crystal  symmetry  functional  result
perovskite KMgH$_3$  -  r2SCAN shifted to the HSE06 gap  refractive index n (λ → ∞) 1.77; electronic dielectric constant 3.14; index of refraction n for 589 nm light 1.81; Abbe number V$_d$ 26; photon energy at which the direct absorption coefficient reaches 1 μm⁻¹ 5.86 eV; theoretical E$_{onset}$ − E$_g$ 2.30 eV
Bi2InO4F  C2/m  r2SCAN shifted to the HSE06 gap  refractive index n (λ → ∞) 2.27; electronic dielectric constant 5.15; index of refraction n for 589 nm light 2.35; double refraction at long wavelengths 0.072; Δn(589 nm) 0.075; Abbe number V$_d$ 21
PbFe$_3$O(PO$_4$)$_3$  P2$_1$/m, No. 11  r2SCAN+U shifted to the HSE06 gap  refractive index n (λ → ∞) 1.90; electronic dielectric constant 3.60; index of refraction n for 589 nm light 1.96; double refraction at long wavelengths 0.028; Δn(589 nm) 0.038; Abbe number V$_d$ 17
Ag(O$_2$)F  Cmcm, No. 63  r2SCAN+rVV10 shifted to the HSE06 gap  refractive index n (λ → ∞) 2.06; electronic dielectric constant 4.22; index of refraction n for 589 nm light 2.40; double refraction at long wavelengths 0.213; Δn(589 nm) 0.251; photon energy at which the direct absorption coefficient reaches 1 μm⁻¹ 2.37 eV
Rb$_2$AgBi  Cmcm, No. 63  r2SCAN+rVV10 shifted to the HSE06 gap  refractive index n (λ → ∞) 2.76; electronic dielectric constant 7.63; index of refraction n for 589 nm light 4.03; double refraction at long wavelengths 0.524; Δn(589 nm) 1.027; photon energy at which the direct absorption coefficient reaches 1 μm⁻¹ 1.81 eV
Mg5CdO6  C2/m  r2SCAN shifted to the HSE06 gap  refractive index n (λ → ∞) 1.78; electronic dielectric constant 3.17; index of refraction n for 589 nm light 1.80; double refraction at long wavelengths 0.004; Δn(589 nm) 0.004; Abbe number V$_d$ 48
ThNF  R$\bar{3}$m, No. 166  r2SCAN shifted to the HSE06 gap  refractive index n (λ → ∞) 2.22; electronic dielectric constant 4.91; index of refraction n for 589 nm light 2.29; double refraction at long wavelengths 0.088; Δn(589 nm) 0.101; Abbe number V$_d$ 23
Li$_3$GaSiO$_5$  Pna2$_1$, No. 33  r2SCAN shifted to the HSE06 gap  refractive index n (λ → ∞) 1.63; electronic dielectric constant 2.66; index of refraction n for 589 nm light 1.65; double refraction at long wavelengths 0.008; Δn(589 nm) 0.008; Abbe number V$_d$ 62
niahite (NH$_4$MnPO$_4$·H$_2$O)  -  r2SCAN+U+rVV10 shifted to the HSE06 gap  refractive index n (λ → ∞) 1.60; electronic dielectric constant 2.57; index of refraction n for 589 nm light 1.62; double refraction at long wavelengths 0.025; Δn(589 nm) 0.026; Abbe number V$_d$ 69
MgNiCo$_3$O$_8$  R$\bar{3}$m, No. 166  r2SCAN+U shifted to the HSE06 gap  refractive index n (λ → ∞) 2.56; electronic dielectric constant 6.56; index of refraction n for 589 nm light 2.90; double refraction at long wavelengths 0.358; Δn(589 nm) 0.485; photon energy at which the direct absorption coefficient reaches 1 μm⁻¹ 2.45 eV
MgK₂SiTe₄  I4̄2m  r2SCAN+rVV10 shifted to the HSE06 gap  refractive index n (λ → ∞) 2.44; electronic dielectric constant 5.94; index of refraction n for 589 nm light 2.64; double refraction at long wavelengths 0.173; Δn(589 nm) 0.225; photon energy at which the direct absorption coefficient reaches 1 μm⁻¹ 2.77 eV
olivine-type Mg$_2$GeSe$_4$  -  r2SCAN shifted to the HSE06 gap  refractive index n (λ → ∞) 2.45; electronic dielectric constant 6.01; index of refraction n for 589 nm light 2.62; double refraction at long wavelengths 0.152; Δn(589 nm) 0.186; photon energy at which the direct absorption coefficient reaches 1 μm⁻¹ 2.84 eV
KGaMo$_2$O$_8$  C2/c, No. 15  r2SCAN shifted to the HSE06 gap  refractive index n (λ → ∞) 1.85; electronic dielectric constant 3.44; index of refraction n for 589 nm light 1.89; double refraction at long wavelengths 0.038; Δn(589 nm) 0.039; Abbe number V$_d$ 31
RbTbP$_4$O$_{12}$  P2$_1$/c, No. 14  r2SCAN shifted to the HSE06 gap  refractive index n (λ → ∞) 1.61; electronic dielectric constant 2.59; index of refraction n for 589 nm light 1.62; double refraction at long wavelengths 0.009; Δn(589 nm) 0.010; Abbe number V$_d$ 80
C$_{16}$H$_{15}$NO$_3$S$_2$  P$\bar{1}$, No. 2  r2SCAN+rVV10 shifted to the HSE06 gap  refractive index n (λ → ∞) 1.80; electronic dielectric constant 3.23; index of refraction n for 589 nm light 1.87; double refraction at long wavelengths 0.395; Δn(589 nm) 0.507; Abbe number V$_d$ 12
NaTlF$_4$  P3$_1$21, No. 152  r2SCAN shifted to the HSE06 gap  refractive index n (λ → ∞) 1.60; electronic dielectric constant 2.56; index of refraction n for 589 nm light 1.62; double refraction at long wavelengths 0.028; Δn(589 nm) 0.030; Abbe number V$_d$ 34
C$_{12}$H$_{18}$O$_5$  P$\bar{1}$, No. 2  r2SCAN+rVV10 shifted to the HSE06 gap  refractive index n (λ → ∞) 1.64; electronic dielectric constant 2.68; index of refraction n for 589 nm light 1.66; double refraction at long wavelengths 0.144; Δn(589 nm) 0.160; Abbe number V$_d$ 46
Rb3VCl7  P4/mbm  r2SCAN+U+rVV10 shifted to the HSE06 gap  refractive index n (λ → ∞) 1.85; electronic dielectric constant 3.41; index of refraction n for 589 nm light 2.01; double refraction at long wavelengths 0.031; Δn(589 nm) 0.057; photon energy at which the direct absorption coefficient reaches 1 μm⁻¹ 2.30 eV
TlMnNpBr$_6$  P$\bar{3}$1c, No. 163  r2SCAN+U+rVV10 shifted to the HSE06 gap  refractive index n (λ → ∞) 1.86; electronic dielectric constant 3.46; index of refraction n for 589 nm light 1.90; double refraction at long wavelengths 0.036; Δn(589 nm) 0.042; Abbe number V$_d$ 30
RaAsH  R3m, No. 160  r2SCAN+rVV10 shifted to the HSE06 gap  refractive index n (λ → ∞) 2.45; electronic dielectric constant 6.01; index of refraction n for 589 nm light 2.92; double refraction at long wavelengths 0.116; Δn(589 nm) 0.288; photon energy at which the direct absorption coefficient reaches 1 μm⁻¹ 1.90 eV
SrMgAsBr  R-3m  r2SCAN+rVV10 shifted to the HSE06 gap  refractive index n (λ → ∞) 2.31; electronic dielectric constant 5.32; index of refraction n for 589 nm light 2.48; double refraction at long wavelengths 0.044; Δn(589 nm) 0.083; photon energy at which the direct absorption coefficient reaches 1 μm⁻¹ 3.06 eV
LiAgPu$_2$Se$_4$  P2/m, No. 10  r2SCAN shifted to the HSE06 gap  refractive index n (λ → ∞) 2.67; electronic dielectric constant 7.12; index of refraction n for 589 nm light 3.15; double refraction at long wavelengths 0.297; Δn(589 nm) 0.638; photon energy at which the direct absorption coefficient reaches 1 μm⁻¹ 2.12 eV
UCeBr₂Cl₄  Pm  r2SCAN+U shifted to the HSE06 gap  refractive index n (λ → ∞) 1.91; electronic dielectric constant 3.63; index of refraction n for 589 nm light 1.95; double refraction at long wavelengths 0.061; Δn(589 nm) 0.068; photon energy at which the direct absorption coefficient reaches 1 μm⁻¹ 2.67 eV
NiRhIO$_6$  P$\bar{3}$1c, No. 163  r2SCAN shifted to the HSE06 gap  refractive index n (λ → ∞) 2.35; electronic dielectric constant 5.51; index of refraction n for 589 nm light 2.47; double refraction at long wavelengths 0.266; Δn(589 nm) 0.324; Abbe number V$_d$ 12